First-principles data

At the r²SCAN level, orthorhombic Hf1 Ta5 (space group Cmmm, No. 65) shows a unscreened plasma energy of free electrons of 6.38 eV, a least unscreened plasma energy over polarisations of 5.54 eV, a lowest plasmon of 20.54 eV, a plasmonic quality −ε1/ε2 at 633 nm of 1.0, a sunlight absorbed by an opaque piece of 32 % and a daylight through a 10 nm film of 48 %.

According to r²SCAN, tetragonal Ga1 Ge4 Sr2 Zn3 (space group P-4m2, No. 115) has a unscreened plasma energy of free electrons of 4.72 eV, a least unscreened plasma energy over polarisations of 0.95 eV, a lowest plasmon of 13.57 eV, a sunlight absorbed by an opaque piece of 42 %, a daylight through a 10 nm film of 19 % and a width of hyperbolic range of 0.87 eV.

At the r²SCAN level, LaYCo4P4 (space group P4/mmm) shows a unscreened plasma energy of free electrons of 3.93 eV, a lowest plasmon of 17.87 eV, a sunlight absorbed by an opaque piece of 48 %, a daylight through a 10 nm film of 33 %, a width of hyperbolic range of 0.00 eV and a mean interband ε2 from 800 to 2500 nm of 25.

According to r²SCAN, ScCuB (space group Cmcm) has a unscreened plasma energy of free electrons of 4.11 eV, a least unscreened plasma energy over polarisations of 1.93 eV, a lowest plasmon of 16.50 eV, a sunlight absorbed by an opaque piece of 52 %, a daylight through a 10 nm film of 26 % and a width of hyperbolic range of 0.11 eV.

At the r²SCAN level, tetragonal As4 Cu3 La2 Pd1 (space group P-4m2, No. 115) shows a unscreened plasma energy of free electrons of 4.05 eV, a least unscreened plasma energy over polarisations of 2.07 eV, a lowest plasmon of 14.69 eV, a sunlight absorbed by an opaque piece of 47 %, a daylight through a 10 nm film of 23 % and a width of hyperbolic range of 0.00 eV.

According to r²SCAN, AuZn (space group I41/amd) has a unscreened plasma energy of free electrons of 7.51 eV, a least unscreened plasma energy over polarisations of 5.58 eV, a plasmonic quality −ε1/ε2 at 633 nm of 0.86, a sunlight absorbed by an opaque piece of 27 %, a daylight through a 10 nm film of 19 % and a width of hyperbolic range of 0.04 eV.

According to r²SCAN, Sr2Pd4SnAs3 (space group P-4m2) has a unscreened plasma energy of free electrons of 4.32 eV, a least unscreened plasma energy over polarisations of 3.69 eV, a lowest plasmon of 13.37 eV, a plasmonic quality −ε1/ε2 at 633 nm of 0.79, a sunlight absorbed by an opaque piece of 40 % and a daylight through a 10 nm film of 52 %.

According to r²SCAN, tetragonal ordered Mg0.5Zn2.5Ga4 (space group I-4, No. 82) has a unscreened plasma energy of free electrons of 3.40 eV, a lowest plasmon of 13.43 eV, a plasmonic quality −ε1/ε2 at 633 nm of 0.58, a sunlight absorbed by an opaque piece of 23 %, a daylight through a 10 nm film of 7 % and a width of hyperbolic range of 0.00 eV.

According to r²SCAN, tetragonal As2 Pd4 Zr1 (space group P42/mnm, No. 136) has a unscreened plasma energy of free electrons of 3.75 eV, a least unscreened plasma energy over polarisations of 3.47 eV, a lowest plasmon of 16.70 eV, a plasmonic quality −ε1/ε2 at 633 nm of 0.20, a sunlight absorbed by an opaque piece of 42 % and a daylight through a 10 nm film of 31 %.

According to r²SCAN, tetragonal Ga1 Pd6 Ta1 (space group P4/mmm, No. 123) has a unscreened plasma energy of free electrons of 2.50 eV, a least unscreened plasma energy over polarisations of 2.39 eV, a sunlight absorbed by an opaque piece of 39 %, a daylight through a 10 nm film of 11 % and a mean interband ε2 from 800 to 2500 nm of 32.

At the r²SCAN level, monoclinic B2 Cu1 Rh3 (space group C2/m, No. 12) shows a unscreened plasma energy of free electrons of 4.46 eV, a least unscreened plasma energy over polarisations of 3.13 eV, a lowest plasmon of 15.95 eV, a plasmonic quality −ε1/ε2 at 633 nm of 0.13, a sunlight absorbed by an opaque piece of 40 % and a daylight through a 10 nm film of 24 %.

At the r²SCAN level, CaMg2Zn (space group P4/nmm) shows a unscreened plasma energy of free electrons of 5.31 eV, a least unscreened plasma energy over polarisations of 4.08 eV, a lowest plasmon of 10.65 eV, a plasmonic quality −ε1/ε2 at 633 nm of 1.6, a sunlight absorbed by an opaque piece of 21 % and a daylight through a 10 nm film of 33 %.

At the r²SCAN level, orthorhombic Ge2 Rh1 Ti3 (space group Immm, No. 71) shows a unscreened plasma energy of free electrons of 3.30 eV, a least unscreened plasma energy over polarisations of 2.64 eV, a lowest plasmon of 18.40 eV, a plasmonic quality −ε1/ε2 at 633 nm of 0.05, a sunlight absorbed by an opaque piece of 45 % and a daylight through a 10 nm film of 26 %.

According to r²SCAN, orthorhombic ordered Mg0.5Zn0.5 (space group Cmmm, No. 65) has a unscreened plasma energy of free electrons of 7.85 eV, a least unscreened plasma energy over polarisations of 7.26 eV, a lowest plasmon of 11.89 eV, a plasmonic quality −ε1/ε2 at 633 nm of 1.6, a sunlight absorbed by an opaque piece of 16 % and a daylight through a 10 nm film of 16 %.

According to r²SCAN, hexagonal Al1 Er1 Ni1 (space group P-62m, No. 189) has a unscreened plasma energy of free electrons of 4.17 eV, a least unscreened plasma energy over polarisations of 3.40 eV, a lowest plasmon of 15.43 eV, a sunlight absorbed by an opaque piece of 41 %, a daylight through a 10 nm film of 21 % and a width of hyperbolic range of 0.00 eV.

At the r²SCAN level, BaPt2Zn2 (space group I4/mmm) shows a unscreened plasma energy of free electrons of 4.36 eV, a least unscreened plasma energy over polarisations of 4.12 eV, a lowest plasmon of 10.90 eV, a plasmonic quality −ε1/ε2 at 633 nm of 0.04, a sunlight absorbed by an opaque piece of 45 % and a daylight through a 10 nm film of 32 %.

At the r²SCAN level, Zr3Cu2Zn (space group P4/mmm) shows a unscreened plasma energy of free electrons of 3.33 eV, a least unscreened plasma energy over polarisations of 3.02 eV, a lowest plasmon of 14.67 eV, a plasmonic quality −ε1/ε2 at 633 nm of 0.08, a sunlight absorbed by an opaque piece of 43 % and a daylight through a 10 nm film of 26 %.

At the r²SCAN level, monoclinic Al2 Pd8 Si1 (space group C2/m, No. 12) shows a unscreened plasma energy of free electrons of 4.19 eV, a least unscreened plasma energy over polarisations of 3.78 eV, a lowest plasmon of 16.31 eV, a plasmonic quality −ε1/ε2 at 633 nm of 0.25, a sunlight absorbed by an opaque piece of 38 % and a daylight through a 10 nm film of 26 %.

At the r²SCAN level, trigonal Cu2 Pt1 Sc3 (space group P-3m1, No. 164) shows a unscreened plasma energy of free electrons of 4.22 eV, a lowest plasmon of 12.93 eV, a plasmonic quality −ε1/ε2 at 633 nm of 0.63, a sunlight absorbed by an opaque piece of 40 %, a daylight through a 10 nm film of 56 % and a width of hyperbolic range of 0.00 eV.

According to r²SCAN, hexagonal As1 C2 Hf4 Te1 (space group P-6m2, No. 187) has a unscreened plasma energy of free electrons of 3.61 eV, a least unscreened plasma energy over polarisations of 2.06 eV, a lowest plasmon of 19.86 eV, a sunlight absorbed by an opaque piece of 50 %, a daylight through a 10 nm film of 35 % and a width of hyperbolic range of 0.00 eV.

At the r²SCAN level, hexagonal Ga1 Hf1 Zn1 (space group P-6m2, No. 187) shows a unscreened plasma energy of free electrons of 4.36 eV, a least unscreened plasma energy over polarisations of 3.43 eV, a lowest plasmon of 16.38 eV, a sunlight absorbed by an opaque piece of 48 %, a daylight through a 10 nm film of 25 % and a width of hyperbolic range of 0.00 eV.

At the r²SCAN level, orthorhombic Cd2 La1 Pd1 (space group Cmcm, No. 63) shows a unscreened plasma energy of free electrons of 3.49 eV, a least unscreened plasma energy over polarisations of 2.44 eV, a lowest plasmon of 10.39 eV, a sunlight absorbed by an opaque piece of 43 %, a daylight through a 10 nm film of 21 % and a width of hyperbolic range of 0.00 eV.

At the r²SCAN level, LaYPd2In4 (space group Amm2) shows a unscreened plasma energy of free electrons of 3.39 eV, a least unscreened plasma energy over polarisations of 2.95 eV, a lowest plasmon of 12.17 eV, a plasmonic quality −ε1/ε2 at 633 nm of 0.00, a sunlight absorbed by an opaque piece of 44 % and a daylight through a 10 nm film of 23 %.

According to r²SCAN, Ba3YAl8 (space group R3m) has a unscreened plasma energy of free electrons of 3.99 eV, a least unscreened plasma energy over polarisations of 3.68 eV, a lowest plasmon of 11.66 eV, a plasmonic quality −ε1/ε2 at 633 nm of 0.28, a sunlight absorbed by an opaque piece of 37 % and a daylight through a 10 nm film of 22 %.

According to r²SCAN, trigonal In6 Mg1 Sn2 (space group P-3m1, No. 164) has a unscreened plasma energy of free electrons of 5.80 eV, a least unscreened plasma energy over polarisations of 3.79 eV, a lowest plasmon of 11.60 eV, a plasmonic quality −ε1/ε2 at 633 nm of 1.9, a sunlight absorbed by an opaque piece of 13 % and a daylight through a 10 nm film of 12 %.

According to r²SCAN, hexagonal ordered Ba0.5Sr0.5In3 (space group P-6m2, No. 187) has a unscreened plasma energy of free electrons of 4.11 eV, a least unscreened plasma energy over polarisations of 3.49 eV, a lowest plasmon of 10.28 eV, a plasmonic quality −ε1/ε2 at 633 nm of 0.69, a sunlight absorbed by an opaque piece of 35 % and a daylight through a 10 nm film of 27 %.

According to r²SCAN, NbVNi (space group Amm2) has a unscreened plasma energy of free electrons of 2.08 eV, a least unscreened plasma energy over polarisations of 1.91 eV, a lowest plasmon of 10.04 eV, a plasmonic quality −ε1/ε2 at 633 nm of 0.10, a sunlight absorbed by an opaque piece of 35 % and a daylight through a 10 nm film of 15 %.

According to r²SCAN, hexagonal Pd3 Zr7 (space group P63mc, No. 186) has a unscreened plasma energy of free electrons of 1.19 eV, a least unscreened plasma energy over polarisations of 1.13 eV, a lowest plasmon of 14.65 eV, a plasmonic quality −ε1/ε2 at 633 nm of 0.22, a sunlight absorbed by an opaque piece of 39 % and a daylight through a 10 nm film of 22 %.

At the r²SCAN level, orthorhombic Al1 Ca2 Ga1 Ir2 (space group Ibam, No. 72) shows a unscreened plasma energy of free electrons of 3.34 eV, a least unscreened plasma energy over polarisations of 1.87 eV, a lowest plasmon of 13.30 eV, a sunlight absorbed by an opaque piece of 39 %, a daylight through a 10 nm film of 26 % and a width of hyperbolic range of 0.00 eV.

According to r²SCAN, MgHfZr2 (space group P4/mmm) has a unscreened plasma energy of free electrons of 3.96 eV, a least unscreened plasma energy over polarisations of 3.46 eV, a lowest plasmon of 15.46 eV, a plasmonic quality −ε1/ε2 at 633 nm of 0.23, a sunlight absorbed by an opaque piece of 38 % and a daylight through a 10 nm film of 22 %.

At the r²SCAN level, monoclinic Hf5 N6 Ta1 (space group C2/m, No. 12) shows a unscreened plasma energy of free electrons of 6.99 eV, a least unscreened plasma energy over polarisations of 6.78 eV, a lowest plasmon of 3.85 eV, a width of clear window above plasmon of 0.00 eV, a plasmonic quality −ε1/ε2 at 633 nm of 3.9 and a sunlight absorbed by an opaque piece of 13 %.

At the r²SCAN level, tetragonal C1 Mg1 Ni2 Rh1 (space group P4/mmm, No. 123) shows a unscreened plasma energy of free electrons of 3.57 eV, a least unscreened plasma energy over polarisations of 3.43 eV, a lowest plasmon of 7.86 eV, a plasmonic quality −ε1/ε2 at 633 nm of 0.07, a sunlight absorbed by an opaque piece of 45 % and a daylight through a 10 nm film of 29 %.